DFT results

According to rev-vdW-DF2, the reaction RuO(Me-amd)* → Ru(Me-amd)* + O* on Ru(10-15) (Me-amd: N,N'-dimethylacetamidinate) has a breaking Ru-O bond distance at the TS of 3.12 Å, a TS imaginary mode frequency with a frozen slab (absolute value) of 140 cm^-1, a net Bader charge of the adsorbate at the transition state of -1.25 e and a ΔZPE‡ (forward) of -0.03 eV.